crystal & space group & case & method & remark & equilibrium activation energy Q for diffusion via Hf vacancies in the Hf-rich limit, measured from its lowest-energy site [eV] & equilibrium activation energy for diffusion by the Hf vacancy mechanism, relative to its most stable site (B-rich limit) [eV] \\
\hline
HfB$_2$ & #191 & dissolved W, Δμ$_i$ ≤ 0 and vacancy E$_f$ ≥ 0 as the only bounds on the rich limits, no limits from other compounds & PBEsol on r²SCAN geometries & the same calculation in r2SCAN missed its lab check; may not be converged with the cell's size; this route is in doubt & 11.75 & 8.52 \\